DFT results

formula & system & functional & remark & result \\
\hline
hydrogen-passivated Si0.5Ge0.5(100)-2×1 surface (one H on each dimer atom) & surface Ge atom (bonded to H and 2 Ge; 0.3 Å above the adsorbate-free surface's top heavy atom) beside intact adsorbed 1,3-dimethylimidazol-2-ylidene, coverage 0.82 per nm² & HSE06 ΔSCF on r2SCAN+rVV10 geometries & one random arrangement of the alloy; a 3p hole stands in for the 3d one; at best metastable, as a reacted form is lower; a bond of the surface opens & Ge 3d5/2 XPS binding energy referred to the vacuum level of the surface before adsorption and calibrated to a single measured peak 32.89 eV; germanium 3d5/2 core-electron binding energy shift (ΔCEBE) from the same level in the substrate -0.79 eV \\
bare Ge(100), with buckled dimers (p(2×2)) & surface Ge atom (bonded to 3 Ge, and to Br of the adsorbate; 0.5 Å below the adsorbate-free surface's top heavy atom) beside reacted HBr (split into Br (on Ge) and H (on Ge)), coverage 0.78 per nm² & r2SCAN ΔSCF on r2SCAN+rVV10 geometries & its lab check passed, but had no case like this; a 3p hole stands in for the 3d one; other products may be lower & Ge 3d5/2 XPS binding energy referred to the vacuum level of the surface before adsorption and calibrated to a single measured peak 34.17 eV; germanium 3d5/2 core-electron binding energy shift (ΔCEBE) from the same level in the substrate 0.37 eV; Ge 3d5/2 initial-state shift vs. the substrate line 0.23 eV; final-state (screening) contribution to the Ge 3d5/2 binding energy shift from the substrate line 0.14 eV \\